Computed values

Compound; Space group; Case; Functional; Remark; Distance between O and its nearest C neighbour [angstrom]; Distance between O and its nearest Si neighbour [angstrom]; O–Si distance to the 2nd nearest Si atom [angstrom]; Distance from O to each of its 2nd to 3rd closest C neighbors [angstrom]
3C-SiC; F-43m; interstitial O, neutral; HSE06; from a small supercell, whose images affect the defect strongly; 1.40; 1.59; 1.99; 2.47